Calculated properties

HSE06 ΔSCF on r2SCAN geometries gives Mg-site Ga next to a missing O atom in magnesium monoxide (charge -1, atom: Ga with 5 O at 2.31 to 2.49 Å and 8 Mg at 2.86 to 2.98 Å, part of the defect) (remark: such values missed their lab check, which had only other elements) a Ga 2p XPS chemical shift vs. Ga on the Mg site (q = +1) of -3.18 eV.
LAK ΔSCF on r2SCAN geometries predicts that a Ga atom (with a share of the trapped electrons; neighbours O at 1.88, 1.90 and 2.02 Å; nearest metal Ga at 2.44 Å; 1.7 Å from the defect) at an O vacancy (charge 0; the missing O was bonded to 2 Ga and 1 Zn; nearest metals Ga at 1.6 Å, Ga at 1.7 Å, Zn at 2.7 Å, Ga at 3.4 Å and Zn at 3.5 Å) in a-InGaZnO (In:Ga:Zn = 2:3:1) (remark: not checked against measurements; a learned potential made the glass) has a ΔBE(Ga 2p) relative to the Ga mean in the defect-free film of 0.06 eV.
HSE06 ΔSCF on r2SCAN geometries predicts that a Ga atom (with a share of the trapped electrons; neighbours O at 1.88, 1.95 and 2.03 Å; nearest metal Zn at 2.51 Å; 1.62 Å from the defect) at an O vacancy with one H 2.1 Å away (charge -1; as H on metal; the missing O was bonded to 1 Ga and 2 Zn; the metals nearest to the vacant site are Zn at 1.4 Å, Ga at 1.6 Å, Zn at 2.8 Å, Zn at 3.4 Å and Zn at 3.6 Å) in amorphous InGaZnO4 (remark: not checked against measurements; a learned potential made the glass; metals trap two of the electrons, and in HSE06 such forms are almost never as stable as charge +1; without the cell's charged background, about 0.2 eV higher per unit of positive charge) has a ΔBE(Ga 2p) relative to the Ga mean in the defect-free film of -0.79 eV.
PBEsol ΔSCF on r2SCAN geometries gives interstitial Ag in wurtzite GaN (P63mc) (charge +1, atom: Ga with 4 N at 1.86 to 2.11 Å, 1 Ag at 2.29 Å and 3 Ga at 2.58 to 2.68 Å, part of the defect) (remark: such values missed their lab check, which had only other elements) a Ga 2p core-level shift (CLS) referenced to the ideal bulk crystal of 1.09 eV.
r2SCAN ΔSCF predicts that a Ga atom (with a share of the trapped electrons; neighbours O at 1.84, 1.89 and 1.92 Å; nearest metal Ga at 2.38 Å; 2.28 Å from the defect) at interstitial H (charge -1; as a hydroxyl; nearest metals Ga at 2.3 Å, Ga at 2.4 Å, Ga at 2.6 Å, Ga at 2.7 Å and Zn at 3.1 Å) in amorphous Ga-Zn oxide (Ga:Zn = 5:1) (remark: not checked against measurements; a learned potential made the glass; metals trap two of the electrons; without the cell's charged background, about 0.2 eV higher per unit of positive charge) has a ΔBE(Ga 2p) relative to the Ga mean in the defect-free film of -0.65 eV.
LAK ΔSCF on r2SCAN geometries gives a Ga atom (with a share of the trapped electrons; neighbours O at 1.86, 1.87 and 1.89 Å; nearest metal Ga at 2.49 Å; 5.09 Å from the defect) at interstitial H (charge -1; as a hydroxyl; nearest metals Zn at 2.3 Å, Ga at 2.6 Å, In at 2.7 Å, In at 2.7 Å and In at 2.8 Å) in a-InGaZnO (In:Ga:Zn = 1:2:1) (remark: not checked against measurements; a learned potential made the glass; metals trap two of the electrons, and in HSE06 such forms are almost never as stable as charge +1; includes a lasting rearrangement of the glass; without the cell's charged background, about 0.2 eV higher per unit of positive charge) a ΔBE(Ga 2p) relative to the Ga mean in the defect-free film of -0.61 eV.
r2SCAN ΔSCF gives a Ga atom (neighbours O at 1.87, 1.89, 1.91 and 2.17 Å; H at 1.69 Å; nearest metal Zn at 2.93 Å; 1.69 Å from the defect) at an O vacancy with one H 2.4 Å away (charge -1; as H on metal; the missing O was bonded to 1 In, 1 Ga and 2 Zn; the metals nearest to the vacant site are Zn at 1.5 Å, Zn at 1.6 Å, In at 2.0 Å, Ga at 3.0 Å and Ga at 3.6 Å) in a-InGaZnO (In:Ga:Zn = 1:1:2) (remark: not checked against measurements; a learned potential made the glass; it may ionize in a larger cell; metals trap two of the electrons, and in HSE06 such forms are almost never as stable as charge +1; includes a lasting rearrangement of the glass; without the cell's charged background, about 0.2 eV higher per unit of positive charge) a ΔBE(Ga 2p) relative to the Ga mean in the defect-free film of -0.26 eV.
HSE06 ΔSCF on r2SCAN geometries predicts that the metal atom (of those within 4 Å) whose 1s level changes most at interstitial H (charge +1) in amorphous In-Ga oxide (In:Ga = 1:2) (remark: not checked against measurements; a learned potential made the glass; without the cell's charged background, about 0.2 eV higher per unit of positive charge; some sites include a lasting rearrangement of the glass) has a Ga 2p ⟨ΔEb⟩ over 21 Ga sites (zero at the mean Ga binding energy of the film without defects) of 0.24 eV, a Ga 2p XPS binding-energy shift from the element's average in the defect-free film (lowest of 21 sites occupied by Ga) of -0.17 eV, a Ga 2p core-level shift (CLS) from the mean Ga 2p BE of the defect-free film, maximum across the 21 sites that are Ga of 0.67 eV, a Ga 2p core-level shift (CLS) averaged over the 11 sites with 4 O as bonded neighbours and referenced to the mean Ga binding energy in the defect-free film of 0.35 eV and a Ga 2p core-level shift (CLS) averaged over the 10 sites with 5 O as bonded neighbours and referenced to the mean Ga binding energy in the defect-free film of 0.12 eV.
HSE06 ΔSCF on r2SCAN geometries predicts that a Ga atom (with a share of the trapped electrons; neighbours O at 1.87, 1.93 and 1.98 Å; nearest metal Ga at 2.47 Å; 1.66 Å from the defect) at an O vacancy holding one H (charge -1; as H on metal; the missing O was bonded to 2 Ga and 2 Zn; nearest metals Ga at 1.1 Å, Ga at 1.7 Å, Zn at 2.3 Å, Zn at 2.4 Å and Zn at 3.5 Å) in amorphous Ga-Zn-O with Ga:Zn = 1:1 (remark: not checked against measurements; a learned potential made the glass; metals trap two of the electrons; without the cell's charged background, about 0.2 eV higher per unit of positive charge) has a ΔBE(Ga 2p) relative to the Ga mean in the defect-free film of -0.37 eV.
r2SCAN ΔSCF predicts that a Ga atom (with a share of the trapped electrons; neighbours O at 1.81, 1.93 and 1.99 Å; nearest metal Ga at 2.66 Å; 1.48 Å from the defect) at an O vacancy (charge 0; the missing O was bonded to 2 Ga and 1 Zn; nearest metals Ga at 1.5 Å, Ga at 1.5 Å, Zn at 2.0 Å, Ga at 2.9 Å and Zn at 3.5 Å) in a-InGaZnO (In:Ga:Zn = 1:3:2) (remark: not checked against measurements; a learned potential made the glass) has a ΔBE(Ga 2p) relative to the Ga mean in the defect-free film of -0.02 eV.
HSE06 ΔSCF on r2SCAN geometries gives a Ga atom (neighbours O at 1.83, 1.91, 1.93, 1.96 and 2.16 Å; nearest metal In at 3.13 Å; 2.69 Å from the defect) at interstitial H (charge +1; as a hydroxyl; nearest metals In at 2.6 Å, Ga at 2.6 Å, Ga at 2.7 Å, In at 2.9 Å and In at 2.9 Å) in amorphous In-Ga-O with In:Ga = 3:1 (remark: not checked against measurements; a learned potential made the glass; without the cell's charged background, about 0.2 eV higher per unit of positive charge) a ΔBE(Ga 2p) relative to the Ga mean in the defect-free film of 0.13 eV.
HSE06 ΔSCF on r2SCAN geometries gives Ti on Ga's site next to interstitial O in beta-Ga2O3 (C2/m) (charge -1, on the Ga site with 6 O at 1.94 to 2.07 Å, atom: Ga with 5 O at 1.89 to 1.93 Å, 1.9 Å from the defect) (remark: such values missed their lab check, which had only other elements) a Ga 2p BE shift referenced to the same crystallographic site in the pristine host of -0.89 eV and a ΔEB(Ga 2p) relative to the perfect-crystal Ga site average of -0.84 eV.